DFT results

When Hg₆S₄SeTe [P3m1] is calculated with r2SCAN, the average volume per atom is 28.2 A^3/atom.